First-principles data

a-SiO2 slab with 4.1 surface OH per nm², trimethylaluminium adsorbed, 1.45 nm² cell by transition-state theory on ωB97M-V//r2SCAN+rVV10 (remark: not checked against measurements; one patch of a glass that a learned potential made; the slab has a lower form) -> k_B T² d ln k_des/dT for molecular desorption at 250 °C 0.99 eV, base-10 logarithm of the rate constant for desorption of the intact molecule in s⁻¹ at 150 °C 6.4, base-10 logarithm of the rate constant for desorption of the intact molecule in s⁻¹ at 250 °C 8.6, base-10 logarithm of the rate constant for desorption of the intact molecule in s⁻¹ at 350 °C 10.2, base-10 logarithm of the rate constant for desorption of the intact molecule in s⁻¹ at 450 °C 11.2
clean Ru(0001), reaction [C2F3O2]* + HfCl4 → Cl* + [C2F3O2]HfCl3* at a full inhibitor layer of CF3COOH (bound by CF3COOH → C2O2F3* + ½ H2; 6.3 per nm²), 1.57 nm² cell by r2SCAN+rVV10 (remark: not checked against measurements; a higher saddle may lie on the way; from a constrained structure, not a true saddle) -> TS energy relative to separated reactants 1.30 eV, energy barrier with respect to the adsorbed state 1.65 eV
AlMo3 in Pm-3n, No. 223, randomly placed Mo atoms on Al sites, 6.2 per 100 lattice sites, or 25% of the Al sites by PBEsol -> DOS at E_F 0.55 states/(eV atom)
loss of hydrogen from SiH2OC(CH3)(CHC(CH3)(O))* to form SiHOC(CH3)(CHC(CH3)(O))* and H* on the RuSi(110) facet (CsCl-type, Ru/Si-terminated) by harmonic transition-state theory on r2SCAN+rVV10//rev-vdW-DF2 (remark: the same calculation in rev-vdW-DF2 missed its lab check on barriers) -> log10 of the forward rate constant in s⁻¹ at 200 °C 8.3, log10 of the forward rate constant in s⁻¹ at 300 °C 9.2, log10 of the forward rate constant in s⁻¹ at 400 °C 9.9, log10 k_b (s⁻¹ per site, unit coverages) at 300 °C 10.3
the gas-phase ion-pair formation e⁻ + SiH2FBr → SiH2F⁺ + Br⁻ + e⁻ by r2SCAN-D4//ωB97X-D3(BJ) (remark: not checked against measurements) -> minimum energy thermochemically required for the reaction at 0 K 9.01 eV
gas-phase dissociative ionization e⁻ + HfCp2F2 → HfCp2F⁺ + F + 2 e⁻ by B2GP-PLYP-D3(BJ)//ωB97X-D3(BJ) (remark: not checked against measurements) -> minimum energy thermochemically required for the reaction at 0 K 12.05 eV
bare CoSi2(111), ending in a Si-Co-Si trilayer, surface Co atom (bonded to 7 Si, and to Mg of the adsorbate; 0.6 Å below the adsorbate-free surface's top heavy atom) beside intact adsorbed MgCp2, coverage 0.91 per nm² by RPBE ΔSCF on r2SCAN+rVV10 geometries (remark: its lab check passed, but had no case like this; partly dissociated, with a bond stretched by over 18%; its calibration, in a metal, may not carry over) -> Co 2p3/2 core-level binding energy (CLBE, Fermi-level reference, aligned to one measured peak) 778.58 eV
diamond cubic Si in Fd-3m, C on Si's site next to S on Si's site, charge +1, C3v symmetry by r2SCAN -> mean C–Si distance over 3 neighbors of the defect C atom in a 64-site cell with one k-point 1.914 Å, mean S–Si distance over 3 neighbors of the defect S atom in a 64-site cell with one k-point 2.315 Å, total magnetic moment (spin contribution) 1 Bohr magnetons
GaP in F-43m, No. 216, Frank partial of interstitial type, Burgers vector 1/3⟨111⟩, line along ⟨110⟩, fault plane (111), lowest core structure found, dipole array with cores 19 Å apart by r2SCAN (remark: not checked against measurements; the cell has little or no gap, so it may not be converged; a split core, whose energy depends on the cell) -> E_core (r_c = b, mean of Ga and P cores) 0.826 eV/Å, average line energy of the Ga- and P-terminated dislocation cores, sum of core, elastic strain and fault terms 1.089 eV/Å
the gas-phase dissociative ionization e⁻ + ZnCl(hfac) → Zn(hfac)⁺ + Cl + 2 e⁻, hfac: hexafluoroacetylacetonato by PBE0-D3(BJ)//ωB97X-D3(BJ) (remark: not checked against measurements) -> minimum energy thermochemically required for the reaction at 0 K 12.26 eV
V_Al on the Lu-terminated C15 Al2Lu(100) surface, ideal cut, lowest-energy termination by PBEsol + transition-state theory with r2SCAN vibrations (remark: the same calculation in r2SCAN missed its lab check on pure metals' adatoms; its lowest form is Lu vacancy plus Lu on Al's site; this ideal face wouldn't be stable in equilibrium) -> log₁₀ D for surface migration of the defect along the faster of two orthogonal directions at 300 °C (D in cm²/s) -13.3, stoichiometric-crystal log₁₀ of the surface mass-transport coefficient δD in cm³/s at 100 °C, along the easier of two perpendicular surface diffusion directions -33.2, stoichiometric-crystal log₁₀ of the surface mass-transport coefficient δD in cm³/s at 300 °C, along the easier of two perpendicular surface diffusion directions -25.1, stoichiometric-crystal log₁₀ of the surface mass-transport coefficient δD in cm³/s at 400 °C, along the easier of two perpendicular surface diffusion directions -22.8
the gas-phase reaction ZrCl4 → ZrCl3 + Cl by a collision-limit estimate on r2SCAN-D4//PBE0-D3(BJ) (remark: not checked against measurements) -> log10 k_∞ (s⁻¹), upper bound, 200 °C -35.8, log10 k_∞ (s⁻¹), upper bound, 300 °C -26.5, log10 k_∞ (s⁻¹), upper bound, 400 °C -20.0
gaseous TeMe(iPr) by PBE0-D3(BJ) -> dipole moment μ 1.54 D, highest occupied molecular orbital eigenvalue, ε_HOMO -5.63 eV, computed HOMO–LUMO gap 5.11 eV, zero-point vibrational energy 341.6 kJ/mol, standard-state entropy at 298 K 377 J/(mol K), ω of the strongest IR band (harmonic) 3031 1/cm
individual Sr atom on a free-standing 1H-MoS2 membrane with a defect cut from its upper face by removing one Mo and three S atoms bonded to it, where it lands from above by r2SCAN+rVV10 (remark: this method missed its lab check) -> vertical displacement from the sheet midplane, upward positive 2.68 Å
gas-phase protolysis Ru(CH3)Cp(CO)2 + N2H4 → Ru(NH2NH)Cp(CO)2 + CH4 by PW6B95-D3(BJ)//ωB97X-D3(BJ) (remark: the same calculation in ωB97M-V missed its lab check on transition metals' reaction enthalpies) -> heat of reaction ΔH at 298 K -0.9 kJ/mol
gas-phase DEA reaction e⁻ + HfO → Hf + O⁻ by PBE0-D3(BJ)//ωB97X-D3(BJ) (remark: not checked against measurements; includes a large, rough spin-orbit shift; an atom's spin-orbit lowering may be too small) -> minimum energy thermochemically required for the reaction at 0 K 6.79 eV